When the Ni-doped Σ19 (116)[1-10] symmetric tilt grain boundary of bcc Mo (substituting for Mo, 1.63 solute atoms per nm²) is calculated with PBEsol + Landauer transport (remark: the same calculation in r2SCAN missed its lab check on pure metals' clean boundaries; may not be converged), the specific resistance added to the clean boundary's is -0.080 fΩ m², the specific resistance is 0.740 fΩ m², the mean electron reflection probability is 48.5 % and the Landauer conductance per area is 0.6550 ×10¹⁵ S/m².
We ran r2SCAN on r2SCAN+rVV10 geometries on a Cl atom (in Cl3Ti; bonded to Ti) of reacted TiCl4 (split into Cl3Ti (on Co and Si) and Cl (on Co and Si)) on clean CoSi2(111) surface with Si–Co–Si trilayer termination (coverage 0.91 per nm²) (remark: other products may be lower) and found that its Bader charge of Cl (ground state) is -0.55 e, its Bader charge of Cl (with the core hole, counting its charge) is 0.02 e and its adsorbate's gain of Bader electrons with the core hole (which overstates the charge transfer) is 0.70.
When the gas-phase reaction Mg(allyl)2 → Mg(allyl) + allyl is calculated with a collision-limit estimate on ωB97M(2)//PBE0-D3(BJ) (remark: not checked against measurements), the log10 of an upper bound on the high-pressure rate constant in s⁻¹ (200 °C) is -4.3, the log10 of an upper bound on the high-pressure rate constant in s⁻¹ (300 °C) is -0.2 and the log10 of an upper bound on the high-pressure rate constant in s⁻¹ (400 °C) is 2.6.
We ran CCSD(T)//ωB97X-D3(BJ) on the gas-phase EI fragmentation SiOF2 + e⁻ → [SiOF]⁺ + F + 2e⁻ (remark: not checked against measurements) and found that its thermochemical threshold energy at 0 K is 16.24 eV.
When N_O in amorphous In-Ga oxide (In:Ga = 3:1) (at an O site originally bonded to Ga at 1.95 Å, In at 2.14 Å, In at 2.26 Å, In at 2.45 Å) is calculated with r2SCAN (remark: a learned potential made the glass; not checked against measurements, and a related check on crystals missed; the RPA puts such levels lower in energy; one site in one model), the transition level below conduction band (+1/-1) is 0.49 eV.
When a 2-atom Ir cluster on bare RuO2(110) (lowest form found, unreacted with the surface) is calculated with r2SCAN+rVV10 (remark: this method missed its lab check; rests on an intact structure that is metastable against reacting with the surface; the slab's magnetism may be an artefact; a cluster changed between flat and heaped in this method), the binding energy per atom against isolated adatoms (positive if bound) is 0.75 eV, the energy to detach one atom as an isolated adatom is 1.50 eV, the energy per atom relative to the bulk metal is 2.88 eV and the binding energy per atom against free atoms (positive if bound) is 4.70 eV.
When a Pca2_1 ZrO2 (101) slab in vacuum (8 cation layers) (polar axis c, with 2 H2O taken up on each face per 37 Å² cell) is calculated with LDA on r2SCAN+rVV10 geometries (remark: the same calculation in r2SCAN+rVV10 missed its lab check; includes the effect of the field from its faces' net charge; it may have no barrier to the lower form; only metastable), the energy change from the bare film (per H2O taken up, negative if favorable) is -1.974 eV.
When a neutral Mo atom interacting with a neutral Ta atom in vacuum (lowest electronic state found, relative to the separate atoms) is calculated with scalar-relativistic MP2 (remark: not checked against measurements; lacks spin-orbit coupling, which matters here; less sure, as one determinant describes the pair poorly; far from CCSD(T), as second order isn't enough), the interaction energy (1.4 Å apart) is 19.21 eV, the interaction energy (1.5 Å apart) is 7.106 eV and the interaction energy (1.6 Å apart) is -0.198 eV.
When the gas-phase dissociative ionization e⁻ + BFBr2 → BBr2 + F⁺ + 2 e⁻ is calculated with ωB97M-V//ωB97X-D3(BJ) (remark: not checked against measurements), the thermochemical threshold energy at 0 K is 24.54 eV.
We ran r2SCAN on B2 LaMg (space group Pm-3m) (r2SCAN structure) and found that its mean Fermi velocity is 4.21 ×10⁵ m/s.
We ran optB88-vdW//r2SCAN+rVV10 on the reaction Mo(NMe2)4 → C8H23MoN4* + H* (by C-H scission, on the surface's metal atoms; Mo(NMe2)4 = tetrakis(dimethylamido)molybdenum) on clean (100)-oriented TiN surface (1.16 nm² cell) (remark: not checked against measurements; other bonds change too) and found that its reaction energy (from the separated reactants to the adsorbed products) is -3.36 eV.
We ran HSE06 on r2SCAN geometries on a Ga atom (bonded to 4 O at 1.83 to 1.88 Å) in amorphous In-Ga-Zn oxide (In:Ga:Zn = 1:3:2) (defect-free, quenched sample 2) (remark: such values missed their lab check; a learned potential made the glass) and found that its quadrupole coupling C_Q of ⁷¹Ga is -13.8 MHz.
When C40 NbSi2 (space group P6222) (r2SCAN structure) is calculated with HSE06 + Boltzmann transport with a constant mean free path (remark: the same calculation in r2SCAN missed its lab check; the mean Hall coefficient's sign depends on the scattering that is assumed), the ordinary weak-field Hall coefficient at 295 K (negative if electron-like) (field along a) is 1.15 ×10⁻¹⁰ m³/C, the ordinary weak-field Hall coefficient at 295 K (negative if electron-like) (field along c) is 4.76 ×10⁻¹⁰ m³/C and the ordinary weak-field Hall coefficient at 295 K (negative if electron-like) (averaged over directions) is 2.35 ×10⁻¹⁰ m³/C.
We ran LAK on r2SCAN geometries on a Ga atom (bonded to 4 O at 1.83 to 1.87 Å) in amorphous InGaZnO4 (cooled at 270 K/ps) (defect-free, quenched sample 7) (remark: such values missed their lab check; a learned potential made the glass) and found that its quadrupole coupling C_Q of ⁷¹Ga is -9.0 MHz.
We ran r2SCAN ΔSCF on an O atom (of a hydroxyl; neighbours Ga at 1.90 Å (which has 4 O), Zn at 2.00 Å (4 O); H at 0.974 Å; 0.97 Å from the defect) at interstitial H (charge -1; as a hydroxyl; nearest metals Ga at 2.4 Å, Zn at 2.7 Å, Ga at 2.8 Å, Zn at 2.8 Å and Zn at 3.0 Å) in amorphous mixed oxide of indium, gallium and zinc in the atomic proportions 3:1:1 (remark: a learned potential made the glass; it may ionize in a larger cell; metals trap two of the electrons, and in HSE06 such forms are almost never as stable as charge +1; includes a lasting rearrangement of the glass; without the cell's charged background, about 0.2 eV higher per unit of positive charge) and found that its core-level O 1s binding-energy shift (relative to its element's mean in the defect-free film) is 1.49 eV.
We ran optB88-vdW//rev-vdW-DF2 on splitting of chemisorbed SiI2 into adsorbed SiI and an iodine adatom on Si-terminated Mo3Si(110) (remark: not checked against measurements) and found that its reaction energy (each species adsorbed separately) is 0.04 eV.
When the gas-phase dissociation BCl(OEt) → BCl + OEt is calculated with PBE0-D3(BJ)//ωB97X-D3(BJ) (remark: not checked against measurements; a structure keeps a stray imaginary mode), the bond dissociation energy at 0 K is 4.26 eV.
When the reaction O-Hf(NEtMe)3* + H2O2 → O-Hf(NEtMe)2(OOH)* + HNEtMe (co-reactant's ligand exchange; following O-H* + Hf(NEtMe)4 → O-Hf(NEtMe)3* + HNEtMe; the grafted Hf is bonded to one O and one OH of the surface) on α-cristobalite SiO2(101) surface with a single-silanol density of 4.9 nm⁻² (1.63 nm² cell) is calculated with r2SCAN+rVV10, the Bader charge of the reacting Hf atom at the transition state is 2.54 e and the Bader charge of the reacting N atom at the transition state is -1.26 e.
When the recoil ejection of SiF from the surface of Si(111) with an on-top H monolayer (one per top Si) in which F replaces H at an areal density of 5.2 nm⁻² (kick along the outward normal to the group SiF as a whole, which has 3 Si-Si bonds to the surface and whose Si lies 1.62 Å below the highest atom, 1.15 nm² cell at 0 K, one trajectory after a recoil of 7.459 eV) is calculated with r2SCAN molecular dynamics, the force pulling the SiF back (at 146.8 fs) is 0.31 eV/Å.
We ran ωB97M-V//ωB97X-D3(BJ) on the removal of one neutral fluorine atom from a free, rearranged CFClBr2⁺ ion to leave CClBr2⁺ (remark: not checked against measurements) and found that its dissociation energy at 0 K is 1.99 eV.
We ran PBEsol on rescaled r2SCAN geometries on a substrate-free layer, 1.11 nm thick, parallel to the (001) plane of NiSi (space group Pnma) (16 atomic layers, both faces Si-terminated and cut 0.59 Å above the next Ni layer) (remark: not checked against measurements) and found that its excess energy over the bulk crystal (0 K) is 0.285 eV/atom and its excess energy per nominal surface area (0 K) is 2.15 J/m².
When a short-circuited SrVO3/BaTiO3/SrVO3 (001) capacitor with a tetragonal P4mm film and VO2-terminated electrodes (17 cation planes thick, ending in BaO, cubic perovskite SrVO3 strained to fit the film, abrupt single-domain model) is calculated with RPBE on r2SCAN+rVV10 geometries (remark: not checked against measurements; carriers spilled into the film in r2SCAN+rVV10, so barriers and fields reflect a pinned band edge, not the interface), the out-of-plane electric field in the film (negative if it opposes the polarization) is -1.8 MV/cm.
When chlorine replacing one tantalum atom 3.7 Å below the nitrogen-terminated (10-11) face of ε-phase TaN (Cl relaxes off the site) is calculated with RPBE on rescaled rev-vdW-DF2 geometries (remark: the same calculation in rev-vdW-DF2 missed its lab check on pure metals; metastable, as a structure with a displaced host atom lies over 1 eV lower), the substitution energy (Cl taken from gaseous HCl minus ½ H2, Ta returned to solid Ta) is 7.50 eV.
We ran HSE06 (relaxed in HSE06) on N on O's site in amorphous Ga-Zn oxide (Ga:Zn = 1:1) (at an O site originally bonded to Ga at 1.84 Å, Ga at 1.86 Å, Zn at 1.94 Å) (remark: a learned potential made the glass; not checked against measurements, and a related check on crystals missed; one site in one model) and found that its effective correlation energy U is 0.62 eV.